Computed values

SiF4 on Si-terminated TaSi2(10-12) by detailed balance with unit sticking on r2SCAN+rVV10//rev-vdW-DF2 (remark: the same calculation in rev-vdW-DF2 missed its lab check on binding energies) -> log₁₀ of the desorption rate coefficient in s⁻¹ at 200 °C 12.5, log₁₀ of the desorption rate coefficient in s⁻¹ at 300 °C 12.8, log₁₀ of the desorption rate coefficient in s⁻¹ at 400 °C 12.9
C2H4/Ru(10-11) by detailed balance with unit sticking on optB88-vdW//rev-vdW-DF2 (remark: the same calculation in rev-vdW-DF2 missed its lab check on binding energies) -> log₁₀ of the desorption rate coefficient in s⁻¹ at 200 °C 0.8, log₁₀ of the desorption rate coefficient in s⁻¹ at 300 °C 3.6, log₁₀ of the desorption rate coefficient in s⁻¹ at 400 °C 5.5
AlH2Br/Mo(110) by detailed balance with unit sticking on RPBE//rev-vdW-DF2 (remark: the same calculation in rev-vdW-DF2 missed its lab check on binding energies; some starts fell apart, so it may be short-lived) -> log₁₀ of the desorption rate coefficient in s⁻¹ at 200 °C -10.1, log₁₀ of the desorption rate coefficient in s⁻¹ at 300 °C -5.4, log₁₀ of the desorption rate coefficient in s⁻¹ at 400 °C -2.2
SiF3CH3 on Ni-terminated δ-Ni2Si(100), indexed with b < a < c by detailed balance with unit sticking on rev-vdW-DF2 (remark: this method missed its lab check on binding energies) -> log₁₀ of the desorption rate coefficient in s⁻¹ at 200 °C 11.8, log₁₀ of the desorption rate coefficient in s⁻¹ at 300 °C 12.4, log₁₀ of the desorption rate coefficient in s⁻¹ at 400 °C 12.8
N2H4/Rh(111) by detailed balance with unit sticking on rev-vdW-DF2 (remark: this method missed its lab check on binding energies) -> log₁₀ of the desorption rate coefficient in s⁻¹ at 200 °C 1.1, log₁₀ of the desorption rate coefficient in s⁻¹ at 300 °C 3.8, log₁₀ of the desorption rate coefficient in s⁻¹ at 400 °C 5.7
SiF2 adsorbed at the Si-terminated (011) face of MnP-structured RhSi, with axes b < a < c by detailed balance with unit sticking on r2SCAN+rVV10//rev-vdW-DF2 (remark: the same calculation in rev-vdW-DF2 missed its lab check on binding energies) -> log₁₀ of the desorption rate coefficient in s⁻¹ at 200 °C -13.4, log₁₀ of the desorption rate coefficient in s⁻¹ at 300 °C -8.1, log₁₀ of the desorption rate coefficient in s⁻¹ at 400 °C -4.5
cyclo-[CH2CH2CH2CH2CHCH] on Si-terminated Mo5Si3(110) by detailed balance with unit sticking on r2SCAN+rVV10//rev-vdW-DF2 (remark: the same calculation in rev-vdW-DF2 missed its lab check on binding energies) -> log₁₀ of the desorption rate coefficient in s⁻¹ at 200 °C 1.5, log₁₀ of the desorption rate coefficient in s⁻¹ at 300 °C 4.3, log₁₀ of the desorption rate coefficient in s⁻¹ at 400 °C 6.3
PH3 adsorbed on Ir(111) by detailed balance with unit sticking on RPBE//rev-vdW-DF2 (remark: the same calculation in rev-vdW-DF2 missed its lab check on binding energies; some starts fell apart, so it may be short-lived) -> log₁₀ of the desorption rate coefficient in s⁻¹ at 200 °C 2.7, log₁₀ of the desorption rate coefficient in s⁻¹ at 300 °C 4.9, log₁₀ of the desorption rate coefficient in s⁻¹ at 400 °C 6.4